Computed values

Formula & Symmetry & Functional & Remark & Energy of mixing from W2S3Se and W2S3Te in the P2/m structure [meV/atom] \\
\hline
W$_4$S$_6$TeSe & Pm & optB88-vdW & doubtful: it includes the strain energy of another functional's geometry & 2.866 \\